Formula; Symmetry; Method; Result
CdIn4Sb4Se; R3m; r²SCAN+rVV10; "root-mean-square displacement of Cd along one axis at 298 K 0.149 Å; root-mean-square displacement of In along one axis at 298 K 0.136 Å; root-mean-square displacement of Sb along one axis at 298 K 0.127 Å; root-mean-square displacement of Se along one axis at 298 K 0.126 Å"
BeGeAsP; Cc; r2SCAN; "root-mean-square displacement of Be along one axis at 298 K 0.088 Å; root-mean-square displacement of Ge along one axis at 298 K 0.075 Å; root-mean-square displacement of As along one axis at 298 K 0.074 Å; root-mean-square displacement of P along one axis at 298 K 0.075 Å"
Tl2MoO4; C2; r2SCAN; "root-mean-square displacement of Tl along one axis at 298 K 0.183 Å; root-mean-square displacement of Mo along one axis at 298 K 0.142 Å; root-mean-square displacement of O along one axis at 298 K 0.210 Å"
Cd2Ge2As3P; C2; r²SCAN+rVV10; "root-mean-square displacement of Cd along one axis at 298 K 0.124 Å; root-mean-square displacement of Ge along one axis at 298 K 0.093 Å; root-mean-square displacement of As along one axis at 298 K 0.099 Å; root-mean-square displacement of P along one axis at 298 K 0.098 Å"
Al3AsTe3; Cm; r²SCAN+rVV10; "root-mean-square displacement of Al along one axis at 298 K 0.106 Å; root-mean-square displacement of As along one axis at 298 K 0.096 Å; root-mean-square displacement of Te along one axis at 298 K 0.109 Å"
ZnSeF; C2; r2SCAN; "root-mean-square displacement of Zn along one axis at 298 K 0.142 Å; root-mean-square displacement of Se along one axis at 298 K 0.137 Å; root-mean-square displacement of F along one axis at 298 K 0.177 Å"
C4H4Li2O6; C222_1; r²SCAN+rVV10; "root-mean-square displacement of Li along one axis at 298 K 0.136 Å; root-mean-square displacement of H along one axis at 298 K 0.171 Å; root-mean-square displacement of C along one axis at 298 K 0.112 Å; root-mean-square displacement of O along one axis at 298 K 0.134 Å"
NiV(PO4)2; P2_1/m; r²SCAN+U; "root-mean-square displacement of Ni along one axis at 298 K 0.073 Å; root-mean-square displacement of V along one axis at 298 K 0.064 Å; root-mean-square displacement of P along one axis at 298 K 0.064 Å; root-mean-square displacement of O along one axis at 298 K 0.081 Å"
Ag2CuPO4; P1; r2SCAN; "root-mean-square displacement of Ag along one axis at 298 K 0.139 Å; root-mean-square displacement of Cu along one axis at 298 K 0.109 Å; root-mean-square displacement of P along one axis at 298 K 0.093 Å; root-mean-square displacement of O along one axis at 298 K 0.127 Å"
CaSn5Te6; C2/m; r²SCAN+rVV10; "root-mean-square displacement of Ca along one axis at 298 K 0.122 Å; root-mean-square displacement of Sn along one axis at 298 K 0.148 Å; root-mean-square displacement of Te along one axis at 298 K 0.116 Å"
cristobalite-like GeSe2; I-42d; r²SCAN+rVV10; "root-mean-square displacement of Ge along one axis at 298 K 0.107 Å; root-mean-square displacement of Se along one axis at 298 K 0.123 Å"
HgCd2Te3; Cc; r²SCAN+rVV10; "root-mean-square displacement of Hg along one axis at 298 K 0.194 Å; root-mean-square displacement of Cd along one axis at 298 K 0.164 Å; root-mean-square displacement of Te along one axis at 298 K 0.143 Å"
IO2F; P212121; r²SCAN+rVV10; "root-mean-square displacement of I along one axis at 298 K 0.091 Å; root-mean-square displacement of O along one axis at 298 K 0.116 Å; root-mean-square displacement of F along one axis at 298 K 0.135 Å"
CuMn2GeS4; I-42m; r2SCAN; "root-mean-square displacement of Cu along one axis at 298 K 0.142 Å; root-mean-square displacement of Mn along one axis at 298 K 0.126 Å; root-mean-square displacement of Ge along one axis at 298 K 0.113 Å; root-mean-square displacement of S along one axis at 298 K 0.123 Å"
Li2Cu2O(SO4)2; P4_2; r2SCAN; "root-mean-square displacement of Li along one axis at 298 K 0.146 Å; root-mean-square displacement of Cu along one axis at 298 K 0.091 Å; root-mean-square displacement of S along one axis at 298 K 0.088 Å; root-mean-square displacement of O along one axis at 298 K 0.121 Å"
MgSb2F12; C2; r²SCAN+rVV10; "root-mean-square displacement of Mg along one axis at 298 K 0.097 Å; root-mean-square displacement of Sb along one axis at 298 K 0.091 Å; root-mean-square displacement of F along one axis at 298 K 0.122 Å"
InSbSe; Cm; r²SCAN+rVV10; "root-mean-square displacement of In along one axis at 298 K 0.135 Å; root-mean-square displacement of Sb along one axis at 298 K 0.163 Å; root-mean-square displacement of Se along one axis at 298 K 0.131 Å"
Cu2Al2TeSe3; C2; r2SCAN; "root-mean-square displacement of Cu along one axis at 298 K 0.130 Å; root-mean-square displacement of Al along one axis at 298 K 0.098 Å; root-mean-square displacement of Te along one axis at 298 K 0.095 Å; root-mean-square displacement of Se along one axis at 298 K 0.096 Å"
Mg2InTaO6; R3; r2SCAN; "root-mean-square displacement of Mg along one axis at 298 K 0.073 Å; root-mean-square displacement of In along one axis at 298 K 0.062 Å; root-mean-square displacement of Ta along one axis at 298 K 0.054 Å; root-mean-square displacement of O along one axis at 298 K 0.072 Å"
BaAgPdF6; P1; r2SCAN; "root-mean-square displacement of Ag along one axis at 298 K 0.177 Å; root-mean-square displacement of Ba along one axis at 298 K 0.106 Å; root-mean-square displacement of Pd along one axis at 298 K 0.097 Å; root-mean-square displacement of F along one axis at 298 K 0.137 Å"
Mn2VO3(PO4); Cm; r²SCAN+U; "root-mean-square displacement of Mn along one axis at 298 K 0.086 Å; root-mean-square displacement of V along one axis at 298 K 0.077 Å; root-mean-square displacement of P along one axis at 298 K 0.076 Å; root-mean-square displacement of O along one axis at 298 K 0.102 Å"
Nb2Co7; Fmmm; r2SCAN; "root-mean-square displacement of Nb along one axis at 298 K 0.073 Å; root-mean-square displacement of Co along one axis at 298 K 0.073 Å"
K2HgSnSe4; I-42m; r²SCAN+rVV10; "root-mean-square displacement of K along one axis at 298 K 0.153 Å; root-mean-square displacement of Hg along one axis at 298 K 0.168 Å; root-mean-square displacement of Sn along one axis at 298 K 0.113 Å; root-mean-square displacement of Se along one axis at 298 K 0.123 Å"
SrAg2F8; I422; r2SCAN; "root-mean-square displacement of Ag along one axis at 298 K 0.124 Å; root-mean-square displacement of Sr along one axis at 298 K 0.120 Å; root-mean-square displacement of F along one axis at 298 K 0.175 Å"
FeSi4P4; P1; r2SCAN; "root-mean-square displacement of Fe along one axis at 298 K 0.054 Å; root-mean-square displacement of Si along one axis at 298 K 0.067 Å; root-mean-square displacement of P along one axis at 298 K 0.064 Å"
ZnMnS2; P3m1; r2SCAN; "root-mean-square displacement of Zn along one axis at 298 K 0.110 Å; root-mean-square displacement of Mn along one axis at 298 K 0.115 Å; root-mean-square displacement of S along one axis at 298 K 0.103 Å"
CuGaTeSe; R3m; r²SCAN+rVV10; "root-mean-square displacement of Cu along one axis at 298 K 0.128 Å; root-mean-square displacement of Ga along one axis at 298 K 0.114 Å; root-mean-square displacement of Te along one axis at 298 K 0.109 Å; root-mean-square displacement of Se along one axis at 298 K 0.105 Å"
Mg2MnNbO6; P1; r²SCAN+U; "root-mean-square displacement of Mg along one axis at 298 K 0.074 Å; root-mean-square displacement of Mn along one axis at 298 K 0.061 Å; root-mean-square displacement of Nb along one axis at 298 K 0.057 Å; root-mean-square displacement of O along one axis at 298 K 0.073 Å"
MgHg2Te3; Cc; r²SCAN+rVV10; "root-mean-square displacement of Mg along one axis at 298 K 0.154 Å; root-mean-square displacement of Hg along one axis at 298 K 0.202 Å; root-mean-square displacement of Te along one axis at 298 K 0.150 Å"
IrO2F; Cc; r2SCAN; "root-mean-square displacement of Ir along one axis at 298 K 0.053 Å; root-mean-square displacement of O along one axis at 298 K 0.080 Å; root-mean-square displacement of F along one axis at 298 K 0.083 Å"
ordered Mg0.5Cd0.5S; P-4m2; r2SCAN; "root-mean-square displacement of Mg along one axis at 298 K 0.116 Å; root-mean-square displacement of Cd along one axis at 298 K 0.129 Å; root-mean-square displacement of S along one axis at 298 K 0.112 Å"
Na2PtF6; P321; r2SCAN; "root-mean-square displacement of Na along one axis at 298 K 0.136 Å; root-mean-square displacement of Pt along one axis at 298 K 0.116 Å; root-mean-square displacement of F along one axis at 298 K 0.157 Å"